[optB88-vdW//rev-vdW-DF2] flake-C13 adsorbed on Rh(111), flake-C13: three fused rings of six bare carbon atoms, around one that they share (remark: the same calculation in rev-vdW-DF2 missed its lab check): formation energy (against CH4(g) and H2(g)) = 20.92 eV
[r²SCAN+rVV10//rev-vdW-DF2] CH₂N on Mo(110) (remark: the same calculation in rev-vdW-DF2 missed its lab check): formation energy (against CH4(g), NH3(g) and H2(g)) = -0.02 eV
[optB88-vdW//rev-vdW-DF2] Cu(CF3C(O)CC(CF3)O)(cod) adsorbed on Cu(111), cod: 1,5-cyclooctadiene (remark: the same calculation in rev-vdW-DF2 missed its lab check; some starts fell apart, so it may be short-lived): formation energy (against Cu(s), CH4(g), H2O(g), HF(g) and H2(g)) = 16.79 eV
[DD-PBE0] one added water molecule (whole or as two hydroxyls) in amorphous In-Zn oxide (In:Zn = 1:5), at a site beside a void where it rests at charge 0 as two hydroxyls, with O bonded to Zn at 1.94 Å, Zn at 2.08 Å, Zn at 2.12 Å, and O bonded to Zn at 1.95 Å, Zn at 1.99 Å, Zn at 2.44 Å, Fermi level at the conduction band minimum, against water vapour (remark: a learned potential made the glass; not checked against measurements, and a related check on crystals missed; without dispersion; one site in one model; includes a lasting rearrangement of the glass): formation energy (charge 0) = -1.17 eV
[optB88-vdW//rev-vdW-DF2] AlHCl adsorbed on the (110) facet of Al₃Ta with Al as the terminating layer (remark: the same calculation in rev-vdW-DF2 missed its lab check): formation energy (against Al(s) and HCl(g)) = -1.78 eV
[rev-vdW-DF2] ring species CH₂CH₂CH₂CHCHCH adsorbed on TiSi(210) with Si as the outermost layer (b axis shortest, a axis longest) (remark: this method missed its lab check): formation energy (against CH4(g) and H2(g)) = 4.85 eV
[r²SCAN] N_O defect in a-In-Ga-Zn-O with a cation ratio of In:Ga:Zn = 1:2:1, O site with bonds to Ga (1.84, 1.87 Å) and Zn (2.33 Å) before defect formation, εF at the CBM, μ = ½E(N₂) and ½E(O₂) (remark: a learned potential made the glass; not checked against measurements, and a related check on crystals missed; a single hole may be bound too weakly; one site in one model): formation energy (charge 0) = 4.35 eV
[r²SCAN+rVV10//rev-vdW-DF2] SiH3 adsorbed on Si-terminated NiSi2(111) precovered with 3.3 acac per nm², 1.54 nm² cell, acac: acetylacetonate (remark: the same calculation in rev-vdW-DF2 missed its lab check on clean surfaces): formation energy (against SiH4(g) and H2(g)) = -0.50 eV
[RPBE//rev-vdW-DF2] Ru(CH3C(CH)CHC(CH2)CH3)(EtCp) adsorbed on Ru(0001) (remark: the same calculation in rev-vdW-DF2 missed its lab check; some starts fell apart, so it may be short-lived): formation energy (against Ru(s), CH4(g) and H2(g)) = 15.25 eV
[optB88-vdW//rev-vdW-DF2] Co(CO)₂(NO) on the mixed cobalt/silicon-terminated CoSi (100) surface (remark: the same calculation in rev-vdW-DF2 missed its lab check; some starts fell apart, so it may be short-lived): formation energy (against Co(s), CH4(g), H2O(g), NH3(g) and H2(g)) = 3.73 eV
[RPBE//rev-vdW-DF2] SiH₂SiH₂ adsorbed on the (10-12) facet of TaSi₂ with Si as the terminating layer (remark: the same calculation in rev-vdW-DF2 missed its lab check; an adsorbate has partly split): formation energy (against SiH4(g) and H2(g)) = -0.74 eV
[r²SCAN] missing O atom near the interface of amorphous HfO₂ with amorphous In₃GaZn₂O₈, distance to interface 2 = 1.6 Å, in a-In₃GaZn₂O₈, neighbors 1 × Hf, 2 × In, 1 × Zn, EF − E_VBM(a-In₃GaZn₂O₈) = 0, μ from the O₂ molecule (remark: one site in one model; includes a wider rearrangement of the stack; a lower structure may be missing; not checked against measurements): formation energy (charge +2) = 0.24 eV
[r²SCAN] self-trapped holes (a peroxide at charge +2) in amorphous In-Ga-Zn oxide (In:Ga:Zn = 2:3:1), on atoms within a few Å of an O site at the top of the valence band, originally bonded to Ga at 1.90 Å, Zn at 1.96 Å, In at 2.09 Å, Fermi level at the conduction band minimum, against the perfect film (remark: a learned potential made the glass; not checked against measurements, and a related check on crystals missed; a single hole may be bound too weakly; one site in one model; the holes would rather be in the valence band): formation energy (charge +1) = 1.71 eV
[r²SCAN] an interstitial O2 molecule in amorphous Ga-Zn oxide (Ga:Zn = 1:5), at a site beside a void where it rests at charge 0 as a triplet O2 molecule, with O bonded to no metal, and O bonded to Zn at 2.47 Å, Fermi level at the conduction band minimum, against O2 gas (remark: a learned potential made the glass; not checked against measurements, and a related check on crystals missed; without dispersion; one site in one model; includes a lasting rearrangement of the glass): formation energy (charge -2) = -0.76 eV
[rev-vdW-DF2] NHN on Pt(111) (remark: this method missed its lab check): formation energy (against NH3(g) and H2(g)) = 1.87 eV
[optB88-vdW//rev-vdW-DF2] Mo(CH₃NCH₂) adsorbed on the Mo/N-terminated (001) surface of β-Mo₂N (remark: the same calculation in rev-vdW-DF2 missed its lab check): formation energy (against Mo(s), CH4(g), NH3(g) and H2(g)) = 2.58 eV
[HISS] substitutional N on the O site in amorphous In-Ga-O (In:Ga = 2:1), O site, pre-defect bonds 1.87/1.89 Å to Ga and 2.41/2.47 Å to In, EF = EC, vs. ½N₂ and ½O₂ (remark: a learned potential made the glass; not checked against measurements, and a related check on crystals missed; a single hole may be bound too weakly; one site in one model; a lower form of another sort isn't counted): formation energy (charge 0) = 4.83 eV
[rev-vdW-DF2] SiClF₂ adsorbed on Ru/Si-terminated CsCl-type RuSi(110) (remark: this method missed its lab check): formation energy (against HF(g), SiH4(g), HCl(g) and H2(g)) = -4.67 eV
[HSE06 (relaxed in HSE06)] interstitial N₂ in a-InGaZnO₄ (cooling rate 270 K/ps), EF = E_CBM, with respect to N₂(g), site bordering a void, geometry at charge 0: N₂ molecule, both N atoms without metal bonds (remark: a learned potential made the glass; not checked against measurements; without dispersion; one site in one model): formation energy (charge 0) = 0.24 eV
[RPBE//rev-vdW-DF2] Al(CH₃)₂ on Al/Ni-terminated NiAl(110) in the presence of preadsorbed CH (6.4 × 10¹⁴ cm⁻²), supercell area of 0.94 nm² (remark: the same calculation in rev-vdW-DF2 missed its lab check on clean surfaces; the layer has a lower arrangement that the search missed): formation energy (against Al(s), CH4(g) and H2(g)) = 0.73 eV, change in adsorption energy from the clean surface (positive if weaker) = -0.08 eV
[HSE] two H trapped at one O vacancy in amorphous Ga–Zn–O with an Ga:Zn cation ratio of 2:1, mean over 3 sites with 3 Ga around the site, Fermi level at the conduction band minimum, against ½O2 and ½H2 (remark: a learned potential made the glass; not checked against measurements): formation energy (charge 0) = 4.24 eV
[r²SCAN+rVV10//rev-vdW-DF2] Ir(PF₃)₄ on the mixed aluminum/iridium-terminated IrAl (110) surface (remark: the same calculation in rev-vdW-DF2 missed its lab check; some starts fell apart, so it may be short-lived): formation energy (against Ir(s), HF(g), PH3(g) and H2(g)) = -10.16 eV
[rev-vdW-DF2] surface-bound CNH on silicon-terminated C54-TiSi₂(111) (remark: this method missed its lab check; the surface itself rearranges): formation energy (against CH4(g), NH3(g) and H2(g)) = 2.09 eV
[r²SCAN+rVV10//rev-vdW-DF2] C2 on the mixed aluminum/cobalt-terminated CoAl (110) surface (remark: the same calculation in rev-vdW-DF2 missed its lab check; the program warned about an electronic state; the slab's lower magnetic state isn't used): formation energy (against CH4(g) and H2(g)) = 3.76 eV